DFT results

second transition state in the aqueous cleavage of the Si-O bond of Si(CH3)2(OH)-OSi(OH)3 (a cluster model of a low-k organosilicate) by H3PO4 with H3O⁺, 3 further explicit waters, etchant at 1 mol/L, its parts already together, associative path; at this point: Si-O breaks and 2 H transfers by ωB97M-V/SMD//B3LYP-D4 → Si-O Wiberg bond order (bond to the leaving group) 0.41, intrinsic atomic orbital charge on the central Si 1.66 e, intrinsic atomic orbital charge on the leaving O -0.93 e